Calculated properties

HSE06 ΔSCF on r²SCAN geometries predicts that a substitutional germanium impurity at the yttrium site (GeY) in C-type Y2O3 (charge +1, on the Y site with 6 O at 2.25 to 2.33 Å, atom: Y with 6 O at 2.21 to 2.54 Å, 4.0 Å from the defect) (remark: such values missed their lab check, which had only other elements) has an Y 3d XPS chemical shift vs. the equivalent site in the defect-free crystal of 0.59 eV and an Y 3d core-level binding energy shift relative to the average over Y sites in the perfect crystal of 0.56 eV.
PBEsol ΔSCF on r²SCAN geometries gives substitutional yttrium (YSi) in Si (charge +1, atom: Y with 8 Si at 2.69 to 3.34 Å, part of the defect) (remark: such values missed their lab check, which had only other elements; one k-point can split like atoms by about 0.3 eV; less sure, as charge may have moved towards the hole) an Y 3d core-level binding energy shift relative to substitutional Y on the Si site in charge state -1 of 0.48 eV.
r²SCAN ΔSCF gives Y on Zr's site next to interstitial H in HfZrO4 [Pc] (polar orthorhombic phase, Hf and Zr in alternate (001) planes, charge 0, atom: Y with 7 O at 2.15 to 2.41 Å and 1 H at 2.42 Å, part of the defect) (remark: such values missed their lab check, which had only other elements) an Y 3d core-level binding energy shift relative to substitutional Y on the Hf site in charge state -1 of 0.24 eV, an Y 3d initial-state CLS vs. Y_Hf (q = -1) of 0.25 eV and an Y 3d XPS shift due to final-state effects (referenced to yttrium substituting for hafnium in the -1 charge state) of -0.01 eV.
r²SCAN ΔSCF on HSE06 geometries gives a Y atom (bonded to 6 O at 2.17 to 2.45 Å; 0.3 Å into the amorphous SiO2 from the interface) in a stack of amorphous Y2O3 film on amorphous SiO2 (remark: atoms' shifts narrowly missed their lab check; one small model of the interface; includes this model's interface dipole) an Y 3d binding energy shift relative to the average inside the amorphous Y2O3 of 0.69 eV.
r²SCAN ΔSCF predicts that Y on Si's site in zinc-blende SiGe [F-43m] (an ordered alloy, charge +1, atom: Y with 4 Ge at 2.70 to 2.86 Å and 4 Si at 3.41 to 3.42 Å, part of the defect) (remark: such values missed their lab check, which had only other elements; one k-point can split like atoms by about 0.3 eV) has an Y 3d core-level binding energy shift relative to substitutional Y on the Si site in charge state -1 of 0.38 eV, an Y 3d initial-state CLS vs. Y_Si (q = -1) of 0.43 eV and an Y 3d XPS shift due to final-state effects (referenced to yttrium substituting for silicon in the -1 charge state) of -0.05 eV.